First-principles data

| formula | symmetry | system | method | remark | result |
|---|---|---|---|---|---|
| C1 Mo1 Ti1 | R3m | (11-20) surface plane, 7.5 Å film | DFT-PBEsol | doubtful: the cells may differ in a second way, such as a distortion that only some of them made, so their differences needn't come from the stated change | DOS within ~0.2 eV of EF 0.854 states/eV per atom |
| FeRh4ZnSnPb | I-4m2 | - | MACE-MPA-0 (machine-learned potential) | - | mean atomic volume 16 Å^3/atom |